Calculated properties

formula & symmetry & system & theory & average outward relaxation of the first-neighbor shell around the defect [Å] & maximum host-atom displacement [Å] \\
\hline
CdYCsSe$_3$ & Cmcm & neutral cadmium monovacancy (V$_\text{Cd}$), 36-atom cell & GGA-PBEsol & -0.278 & 0.353 \\
Ga$_2$InYO$_6$ & R3 & neutral indium antisite on the yttrium site (In$_\text{Y}$), 40-atom cell & GGA-PBE & -0.043 & 0.072 \\
Cu$_{10}$HfSr & P6/mmm & neutral copper monovacancy (V$_\text{Cu}$) (site 1 of 3), 36-atom cell & r²SCAN & -0.111 & 0.127 \\
SnPbBa$_2$O$_6$ & C2/m & neutral oxygen monovacancy (V$_\text{O}$) (5-fold site), 30-atom cell & GGA-PBE & -0.005 & 0.266 \\